Simulation summary

We ran optB86b-vdW on a neutral missing Sc atom (v_Sc) (13-fold site) in Mg₃Sc₄Rh [P4/mmm] (supercell size: 32 atoms) and found that its density of states within about 0.4 eV of the Fermi level is 0.971 states/eV per atom.
When HfPt₂SSe₅ [P3m1] is calculated with HSE06+D3(BJ), the calculated gap between filled and empty levels is 0.035 eV.
We ran MS0 on a (100)-oriented surface of AuAg₂ [Immm] (10.0 Å thick) (remark: doubtful: it includes the strain energy of another functional's geometry) and found that its surface energy is 1.07 J/m².
When Mg₄ScSe₅ [I4/mmm] is calculated with PET-MAD-S 1.6 (machine-learned potential), the volume is 20.8 Å³ per atom.
When L10 NiFe [P4/mmm] is calculated with r2SCAN meta-GGA, the lattice constant a is 2.513 Å and the lattice constant c is 3.535 Å. Experiment gives it a = 2.533, c = 3.582 Å (tetrataenite, X-ray diffraction).
We ran HSE06 hybrid DFT on W at the Ta position (W_Ta) in Ba₂TiTaO₆ [Fm3̄m] (substituted fraction x = 1/4) (remark: doubtful) and found that its substitution energy is 3.24 eV.
We ran mTASK on a (001)-oriented surface of CoPTe [P2₁3] (11.5 Å thick) and found that its electron affinity is 4.21 eV.
When a (100)-oriented surface of lithium cyanamide (Li₂CN₂) [I4/mmm] (3.7 Å thick) is calculated with LAK, the calculated smallest direct gap is 3.808 eV.
When a (110)-oriented surface of Ta₂Mo [I4/mmm] (9.1 Å thick) is calculated with DFT-LDA, the density of states within about 0.2 eV of the Fermi level is 0.857 states/eV per atom.
When Ti₄SiC₂S [P6̄m2] is calculated with HSE06 hybrid DFT, the density of states within about 0.4 eV of the Fermi level is 0.282 states/eV per atom.
When a sheet of PbClI [P3m1] (3 layers) is calculated with HSE12, the calculated smallest direct gap is 3.772 eV.
We ran r2SCAN meta-GGA on a (0001)-oriented slab of calcium (Ca) (roughly 13 Å in thickness, outermost Ca sites occupied by Cd) and found that its work function is 3.45 eV.
When Au₂Ag [I4/mmm] is calculated with SevenNet-0 (machine-learned potential), the formation energy is -0.04 eV per atom.
When Al₃BAs₂P₂ [Cm] is calculated with mBJ, the hole mass (harmonic mean over directions) is 0.346 m_e.
When Cu at the Si position (Cu_Si) in 2H-silicon carbide [P6₃mc] (substituted fraction x = 1/36) is calculated with r2SCAN meta-GGA, the lattice constant a is 3.080 Å, the lattice constant c is 5.056 Å, the mean distance from the doped site to its 4 nearest neighbours is 2.004 Å and the change in volume per atom is 0.452 %.
When a (001)-oriented surface of Ta₂MoGe₂Si₄ [C2] (6.6 Å thick) is calculated with HSE06 hybrid DFT (remark: doubtful: it includes the strain energy of another functional's geometry), the surface energy is 2.23 J/m².
We ran DFT (PBEsol) on Ba₆PtAs₂ [C2/m] and found that its formation energy is -0.76 eV per atom.
We ran r2SCAN meta-GGA on a (101̄0)-oriented surface of epsilon-tantalum nitride [P6̄2m] (16.5 Å thick) and found that its density of states within about 0.2 eV of the Fermi level is 0.222 states/eV per atom.
When a (110)-oriented surface of TaPd [P4/mmm] (5.9 Å thick) is calculated with r²SCAN+SOC, the density of states within about 0.2 eV of the Fermi level is 0.729 states/eV per atom.
When a (110)-oriented surface of V₃Mo [Fm3̄m] (6.4 Å thick) is calculated with r2SCAN meta-GGA, the work function is 4.84 eV.
We ran r2SCAN meta-GGA on S at the P position (S_P) in YPt₃P [Pm] (substituted fraction x = 1/6) and found that its density of states within about 0.4 eV of the Fermi level is 0.459 states/eV per atom.
When the (010) surface of GaAlBAs3 [Cm] (7.5 Å film) is calculated with PET-OMAD-S (machine-learned potential), the surface energy is 0.69 J/m².
When a two-dimensional crystal of CrPS₃Te [C2/m] (2-layer) is calculated with HSE06 hybrid DFT, the largest spin moment on one atom is 2.997 μB.
When Fe substituting for Co in RhCo8S8 [I4/mmm] (1 in 16) is calculated with r²SCAN+rVV10 (remark: doubtful: it includes the strain energy of another functional's geometry), the substitution energy is 0.43 eV.
When Sr₂FeCoN₄ [Cmc2₁] is calculated with PET-OMat-S (machine-learned potential), the shear modulus (Hill average) is 32.02 GPa, the Young's modulus (Hill average) is 85.93 GPa, the highest zone-centre vibration of the computed cell is 805.3 cm⁻¹, the energy of mixing from SrFeN2 and SrCoN2 in the Cmce structure is -14.29 meV/atom, the Poisson's ratio (Hill average) is 0.342 and the longitudinal speed of sound in a polycrystal is 5.128 km/s.
When Sb at the S position (Sb_S) in Hg₂ZnSTe₂ [I4̄m2] (substituted fraction x = 1/5) is calculated with AM05 (remark: doubtful), the net spin moment of the cell is 0.000 μB and the largest spin moment on one atom is 0.000 μB.
We ran r2SCAN meta-GGA on a neutral Tl vacancy in Tl2HgSiSe4 [I-42m] (32-atom cell) and found that its mean outward shift of the defect site's first shell of neighbours is -0.070 Å and its largest shift of a host atom is 0.471 Å.
We ran MGGAC on Ti₂VCN₂ [I4mm] and found that its density of states within about 0.4 eV of the Fermi level is 0.468 states/eV per atom.
When a (001)-oriented surface of RbInPo [Cmcm] (5.5 Å thick) is calculated with HSEsol, the calculated smallest direct gap is 1.579 eV.
We ran DFT (PBEsol) on Ag7In3 [C2/m] and found that its volume is 18.0 Å³ per atom.
We ran DFT (PBEsol) on B at the C position (B_C) (site 2 of 2) in Ti₅C₄N [R3̄m] (substituted fraction x = 1/16) and found that its substitution energy is 1.08 eV.
We ran HSE06 hybrid DFT on the (11-20) surface of V4SnC2Se [P-6m2] (6.2 Å film) (remark: doubtful: it includes the strain energy of another functional's geometry) and found that its surface energy is 1.86 J/m².